Relaxed structures from a DFT study of an ordered monolayer of the phosphonic acid C6H7O3P (R-PO(OH)2 → RPO3H* + H*, R = phenyl, H* on a surface anion) on bare monoclinic HfO2(001)

They can include metastable forms, forms that only their symmetry keeps from distorting, and reference structures, such as a clean host or a free molecule. Many lattices were held, and may come from another functional. Learned potentials proposed many of the starting structures, and made any amorphous part.

A slab (12 C, 14 H, 24 Hf, 54 O and 2 P atoms), relaxed in rev-vdW-DF2 with the first 18 atoms held:
106
Lattice="-10.179 5.1842 0 -5.0895 -5.1842 0 0 0 36" pbc="T T F"
O -11.226 -1.498 1
O -6.136 -1.498 1
O -11.226 3.686 1
O -13.978 1.035 1.263
O -8.889 1.035 1.263
O -3.799 1.035 1.263
Hf -12.462 -0.235 1.895
Hf -7.373 -0.235 1.895
Hf -2.283 -0.235 1.895
Hf -4.983 -2.785 2.099
Hf -10.072 2.399 2.099
Hf -4.983 2.399 2.099
O -8.629 -1.515 2.667
O -3.539 -1.515 2.667
O -8.629 3.67 2.667
O -6.546 -3.885 2.998
O -11.635 1.299 2.998
O -6.546 1.299 2.998
O -11.316 -1.2 3.542
O -6.243 -1.23 3.571
O -11.323 3.967 3.557
O -4.221 -3.574 4.001
O -9.331 1.647 4.031
O -4.263 1.643 4.077
Hf -2.594 -2.383 4.443
Hf -7.678 2.81 4.442
Hf -7.706 -2.366 4.493
Hf -5.423 -4.969 4.827
Hf -10.514 0.22 4.821
Hf -5.45 0.18 4.854
O -3.804 -0.988 5.246
O -8.864 -0.887 5.233
O -8.893 4.201 5.253
O -12.076 1.312 5.736
O -7.01 -3.898 5.786
O -7.011 1.311 5.764
O -11.609 -1.34 6.068
O -1.445 -1.346 6.126
O -6.562 -1.363 6.153
O -4.644 -4.254 6.673
O -4.766 0.75 6.784
O -9.802 0.888 6.818
Hf -13.109 -0.168 7.037
Hf -3.026 -0.273 7.088
Hf -8.162 -0.297 7.167
Hf -5.867 2.348 7.385
Hf -5.849 -2.84 7.478
Hf -10.887 2.471 7.502
O -9.097 -2.036 7.568
O -4.136 -1.783 7.842
O -9.219 3.597 7.896
O -12.351 1.282 8.416
O -7.425 1.281 8.418
O -7.415 -3.966 8.502
O -11.947 -1.214 8.6
O -1.85 -1.258 8.701
O -6.865 -1.336 8.765
O -4.968 -3.636 9.298
O -5.216 1.807 9.353
O -9.279 -0.546 9.533
O -10.137 1.999 9.544
Hf -8.596 -2.413 9.667
Hf -8.306 2.837 9.701
Hf -3.503 -2.288 9.854
Hf -11.091 0.263 9.871
Hf -1.132 0.128 9.988
Hf -6.236 0.159 9.987
O -4.416 -0.582 10.203
O -9.458 4.426 10.613
H -13.92 -0.013 10.854
O -12.705 1.241 10.952
O -7.126 -3.482 11.077
O -11.859 -1.448 11.092
O -7.705 1.324 11.07
O -2.009 -1.26 11.307
H -8.408 0.764 11.481
O -6.769 -1.095 11.603
O -9.505 -2.336 11.654
H -11.552 3.313 11.723
O -4.782 -2.789 11.815
H -12.711 1.322 11.924
P -6.259 -2.497 12.004
O -10.285 0.109 12.006
P -10.634 -1.399 12.095
H -5.265 1.277 13.503
C -6.756 -2.794 13.698
C -11.167 -1.914 13.721
H -5.779 -4.728 13.8
H -7.831 -0.928 13.875
C -5.834 1.956 14.144
H -12.044 0.001 14.221
C -6.389 -3.991 14.331
C -7.541 -1.853 14.378
C -11.873 -1.029 14.547
C -6.306 1.53 15.385
C -6.809 -4.244 15.636
C -7.954 -2.11 15.686
H -6.114 0.506 15.714
C -12.341 -1.459 15.788
H -1.441 0.005 16.125
H -8.577 -1.38 16.21
C -7.015 2.411 16.204
C -7.591 -3.303 16.314
H -12.889 -0.769 16.433
H -7.383 2.075 17.177
H -7.925 -3.506 17.334
